We ran rev-vdW-DF2 on a sheet of Ta2PdSe6 (C2/m) (1 layer) and found that its work function is 5.28 eV.